Calculated properties

Zn2BaSb2, (100) surface slab, about 13 Å thick (on the ordered crystal's own axes), with Cd for the outermost Zn; optB88-vdW; workfunction 3.9 eV
Zn5Cu4Rh (P4/mmm), (110) face, 4.2 Å film; r2SCAN meta-GGA; workfunction 4.6 eV
Mo3Zr2Ge4 (P21/c), (100) face, 12.8 Å film; r2SCAN meta-GGA; workfunction 4.5 eV
In3Sc2La (P4/mmm), (101) face, 10.3 Å film; GGA-PBEsol; workfunction 3.5 eV
PtSbAs (P213), (001) surface, 15.6 Å film; r2SCAN meta-GGA; workfunction 5.1 eV
La2GaAl2Ge (P-6m2), (11-20) surface, 6.5 Å film; r2SCAN meta-GGA; workfunction 3.7 eV
ordered MoS0.5Se0.5Te, substitutional chlorine on the selenium site (Cl_Se) in a sheet, 1 in 6; HSE06 hybrid DFT (remark: doubtful); workfunction 4.2 eV
YGe (Pnma), (100) face, 3.9 Å film; r2SCAN meta-GGA; workfunction 2.6 eV
BiCa (P4/mmm), (110) face, 10.5 Å film; r2SCAN meta-GGA; workfunction 3.4 eV
ZnAu2PtSc4 (R-3m), (11-20) face, 7.0 Å film; HSE06 hybrid DFT; workfunction 3.6 eV
WCr2, (10-10) film, about 8 Å thick, with Mo for the outermost Cr; SOGGA; workfunction 4.4 eV
BaCaIrGa (R3m), (11-20) surface, 4.3 Å film; DFT-LDA; workfunction 2.1 eV
Ir3VCa2 (P63/mmc), (10-10) face, 14.2 Å film; HSE12; workfunction 3.1 eV
Sn6Ir4Zr, (001) surface slab, about 10 Å thick (on the ordered crystal's own axes); DFT-LDA; workfunction 4.6 eV
Cu4Y3Si2 (C2/m), (110) face, 7.6 Å film; HSE06 hybrid DFT; workfunction 3.9 eV
Ba4CaAg (P4/mmm), (110) surface, 5.8 Å film; HSE06 hybrid DFT; workfunction 2.3 eV